First-principles data

Compound & Symmetry & Theory & CBM effective mass [m_e] \\
\hline
triclinic Li$_2$BiSbF$_{12}$ & P$\bar{1}$, #2 & PBEsol & 1.85 \\